Calculated properties

Task: estimate the DD-PBE0 + transition-state theory with r2SCAN prefactors result for an O vacancy in amorphous InGaZnO4 (cooled at 3 K/ps) (168-atom sample no. 6) (remark: a learned potential made the glass; not checked against measurements).
Answer: log10 diffusion coefficient (cm²/s) of the defect with charge +2 at T = 100 °C -21.3, log10 diffusion coefficient (cm²/s) of the defect with charge +2 at T = 200 °C -17.1, log10 diffusion coefficient (cm²/s) of the defect with charge +2 at T = 300 °C -14.3 and log10 diffusion coefficient (cm²/s) of the defect with charge +2 at T = 400 °C -12.5

Task: estimate the r2SCAN + transition-state theory result for hydrogen interstitial (H_i) in a-In-Ga-Zn-O with In:Ga:Zn = 1:4:1 (mean value over samples) (remark: a learned potential made the glass; the activation energy is too high, to judge by measurements).
Answer: log₁₀(D / cm² s⁻¹) at 100 °C for E_F = E_CBM, including trapping at q = -1 -19.8, log₁₀(D / cm² s⁻¹) at 200 °C for E_F = E_CBM, including trapping at q = -1 -15.9, log₁₀(D / cm² s⁻¹) at 300 °C for E_F = E_CBM, including trapping at q = -1 -13.3 and log₁₀(D / cm² s⁻¹) at 400 °C for E_F = E_CBM, including trapping at q = -1 -11.5

Q: What does HSE06 (relaxed in HSE06) + transition-state theory with r2SCAN prefactors give for interstitial hydrogen in amorphous gallium zinc oxide (Ga:Zn = 1:1) (162-atom supercell, sample 8) (remark: a learned potential made the glass; the activation energy is too high, to judge by measurements)?
A: The log10 diffusion coefficient (cm²/s) of the defect with charge +1 at T = 100 °C is -16.0, the log10 diffusion coefficient (cm²/s) of the defect with charge +1 at T = 200 °C is -13.0, the log10 diffusion coefficient (cm²/s) of the defect with charge +1 at T = 300 °C is -11.0 and the log10 diffusion coefficient (cm²/s) of the defect with charge +1 at T = 400 °C is -9.7.

Task: estimate the HSE06 (relaxed in HSE06) + transition-state theory with r2SCAN prefactors result for oxygen vacancy in amorphous In2O3 (180-atom supercell, sample 7) (remark: a learned potential made the glass; not checked against measurements; corrected for the glass's own relaxation).
Answer: log10 diffusion coefficient (cm²/s) of the defect with charge +2 at T = 100 °C -21.7, log10 diffusion coefficient (cm²/s) of the defect with charge +2 at T = 200 °C -17.1, log10 diffusion coefficient (cm²/s) of the defect with charge +2 at T = 300 °C -14.0 and log10 diffusion coefficient (cm²/s) of the defect with charge +2 at T = 400 °C -11.8

Task: estimate the HSE06 + transition-state theory with r2SCAN prefactors result for V_O in amorphous In-Ga-Zn-O (In:Ga:Zn = 5:1:3 at. ratio) (168-atom supercell, sample 3) (remark: a learned potential made the glass; not checked against measurements).
Answer: log10 diffusion coefficient (cm²/s) of the defect with charge +2 at T = 100 °C -22.1, log10 diffusion coefficient (cm²/s) of the defect with charge +2 at T = 200 °C -17.4, log10 diffusion coefficient (cm²/s) of the defect with charge +2 at T = 300 °C -14.5 and log10 diffusion coefficient (cm²/s) of the defect with charge +2 at T = 400 °C -12.4

Q: What does r2SCAN + transition-state theory give for V_O in amorphous In-Ga-Zn-O (In:Ga:Zn = 3:1:2 at. ratio) (168-atom supercell, sample 5) (remark: a learned potential made the glass; not checked against measurements)?
A: The log10 diffusion coefficient (cm²/s) of the defect with charge +2 at T = 100 °C is -15.3, the log10 diffusion coefficient (cm²/s) of the defect with charge +2 at T = 200 °C is -12.3, the log10 diffusion coefficient (cm²/s) of the defect with charge +2 at T = 300 °C is -10.5 and the log10 diffusion coefficient (cm²/s) of the defect with charge +2 at T = 400 °C is -9.2.

Q: What does r2SCAN + transition-state theory give for hydrogen interstitial (H_i) in a-In-Ga-Zn-O with In:Ga:Zn = 3:1:1 (168-atom supercell, sample 5) (remark: a learned potential made the glass; the activation energy is too high, to judge by measurements)?
A: The log10 diffusion coefficient (cm²/s) of the defect with charge +1 at T = 100 °C is -17.8, the log10 diffusion coefficient (cm²/s) of the defect with charge +1 at T = 200 °C is -14.1, the log10 diffusion coefficient (cm²/s) of the defect with charge +1 at T = 300 °C is -11.8 and the log10 diffusion coefficient (cm²/s) of the defect with charge +1 at T = 400 °C is -10.2.

Task: estimate the HSE06 (relaxed in HSE06) + transition-state theory with r2SCAN prefactors result for V_O in amorphous In-Ga-Zn-O (In:Ga:Zn = 1:1:4 at. ratio) (156-atom supercell, sample 6) (remark: a learned potential made the glass; not checked against measurements; corrected for the glass's own relaxation).
Answer: log10 diffusion coefficient (cm²/s) of the defect with charge +2 at T = 100 °C -25.1, log10 diffusion coefficient (cm²/s) of the defect with charge +2 at T = 200 °C -20.1, log10 diffusion coefficient (cm²/s) of the defect with charge +2 at T = 300 °C -16.8 and log10 diffusion coefficient (cm²/s) of the defect with charge +2 at T = 400 °C -14.6

Q: What does DD-PBE0 + transition-state theory with r2SCAN prefactors give for V_O in amorphous In-Ga-Zn-O (In:Ga:Zn = 1:3:6 at. ratio) (154-atom supercell, sample 7) (remark: a learned potential made the glass; not checked against measurements)?
A: The log₁₀(D / cm² s⁻¹) at 100 °C for E_F = E_CBM, including trapping at q = 0 is -44.9, the log₁₀(D / cm² s⁻¹) at 200 °C for E_F = E_CBM, including trapping at q = 0 is -35.8, the log₁₀(D / cm² s⁻¹) at 300 °C for E_F = E_CBM, including trapping at q = 0 is -29.9 and the log₁₀(D / cm² s⁻¹) at 400 °C for E_F = E_CBM, including trapping at q = 0 is -25.7.

Task: estimate the DD-PBE0 + transition-state theory with r2SCAN prefactors result for an O vacancy in amorphous In-Ga-Zn oxide (In:Ga:Zn = 1:2:1) (171-atom sample no. 3) (remark: a learned potential made the glass; not checked against measurements; the highest saddle's energy is only estimated; corrected for the glass's own relaxation).
Answer: log₁₀(D / cm² s⁻¹) at 100 °C for E_F = E_CBM, including trapping at q = 0 -33.8, log₁₀(D / cm² s⁻¹) at 200 °C for E_F = E_CBM, including trapping at q = 0 -26.9, log₁₀(D / cm² s⁻¹) at 300 °C for E_F = E_CBM, including trapping at q = 0 -22.5 and log₁₀(D / cm² s⁻¹) at 400 °C for E_F = E_CBM, including trapping at q = 0 -19.4

Q: What does r2SCAN + transition-state theory give for O-site vacancy in 1:5 In:Ga amorphous oxide (cation atomic ratio) (180-atom supercell, sample 4) (remark: a learned potential made the glass; not checked against measurements; corrected for the glass's own relaxation)?
A: The log₁₀(D / cm² s⁻¹) at 100 °C for E_F = E_CBM, including trapping at q = 0 is -16.3, the log₁₀(D / cm² s⁻¹) at 200 °C for E_F = E_CBM, including trapping at q = 0 is -13.0, the log₁₀(D / cm² s⁻¹) at 300 °C for E_F = E_CBM, including trapping at q = 0 is -10.9 and the log₁₀(D / cm² s⁻¹) at 400 °C for E_F = E_CBM, including trapping at q = 0 is -9.4.

Q: What does HISS + transition-state theory with r2SCAN prefactors give for O-site vacancy in 5:1 Ga:Zn amorphous oxide (cation atomic ratio) (174-atom supercell, sample 1) (remark: a learned potential made the glass; not checked against measurements; corrected for the glass's own relaxation; a lower path may be missing)?
A: The log₁₀(D / cm² s⁻¹) at 100 °C for E_F = E_CBM, including trapping at q = 0 is -44.0, the log₁₀(D / cm² s⁻¹) at 200 °C for E_F = E_CBM, including trapping at q = 0 is -35.1, the log₁₀(D / cm² s⁻¹) at 300 °C for E_F = E_CBM, including trapping at q = 0 is -29.2 and the log₁₀(D / cm² s⁻¹) at 400 °C for E_F = E_CBM, including trapping at q = 0 is -25.1.

Task: estimate the HSE06 + transition-state theory with r2SCAN prefactors result for V_O in amorphous In-Ga-Zn-O (In:Ga:Zn = 3:2:1 at. ratio) (174-atom supercell, sample 6) (remark: a learned potential made the glass; not checked against measurements).
Answer: log₁₀(D / cm² s⁻¹) at 100 °C for E_F = E_CBM, including trapping at q = 0 -19.4, log₁₀(D / cm² s⁻¹) at 200 °C for E_F = E_CBM, including trapping at q = 0 -15.1, log₁₀(D / cm² s⁻¹) at 300 °C for E_F = E_CBM, including trapping at q = 0 -12.3 and log₁₀(D / cm² s⁻¹) at 400 °C for E_F = E_CBM, including trapping at q = 0 -10.4

Task: estimate the r2SCAN + transition-state theory result for O-site vacancy in 1:2 Ga:Zn amorphous oxide (cation atomic ratio) (156-atom supercell, sample 4) (remark: a learned potential made the glass; not checked against measurements).
Answer: log₁₀(D / cm² s⁻¹) at 100 °C for E_F = E_CBM, including trapping at q = 0 -25.3, log₁₀(D / cm² s⁻¹) at 200 °C for E_F = E_CBM, including trapping at q = 0 -19.7, log₁₀(D / cm² s⁻¹) at 300 °C for E_F = E_CBM, including trapping at q = 0 -16.1 and log₁₀(D / cm² s⁻¹) at 400 °C for E_F = E_CBM, including trapping at q = 0 -13.7

Q: What does HSE06 + transition-state theory with r2SCAN prefactors give for interstitial hydrogen in amorphous indium gallium oxide (In:Ga = 1:1) (180-atom supercell, sample 3) (remark: a learned potential made the glass; the activation energy is too high, to judge by measurements)?
A: The log10 diffusion coefficient (cm²/s) of the defect with charge +1 at T = 100 °C is -20.2, the log10 diffusion coefficient (cm²/s) of the defect with charge +1 at T = 200 °C is -16.0, the log10 diffusion coefficient (cm²/s) of the defect with charge +1 at T = 300 °C is -13.3 and the log10 diffusion coefficient (cm²/s) of the defect with charge +1 at T = 400 °C is -11.5.

Q: What does HSE06 (relaxed in HSE06) + transition-state theory with r2SCAN prefactors give for O-site vacancy in 1:2 In:Ga amorphous oxide (cation atomic ratio) (180-atom supercell, sample 8) (remark: a learned potential made the glass; not checked against measurements; corrected for the glass's own relaxation; a lower path may be missing)?
A: The log10 diffusion coefficient (cm²/s) of the defect with charge +2 at T = 100 °C is -28.0, the log10 diffusion coefficient (cm²/s) of the defect with charge +2 at T = 200 °C is -22.1, the log10 diffusion coefficient (cm²/s) of the defect with charge +2 at T = 300 °C is -18.2 and the log10 diffusion coefficient (cm²/s) of the defect with charge +2 at T = 400 °C is -15.5.